First-principles data

formula & space group & functional & m$_{e}$* [m_0] \\
\hline
SrAl$_{2}$Te$_{4}$ & P4/nbm & DFT-r2SCAN & 0.29 \\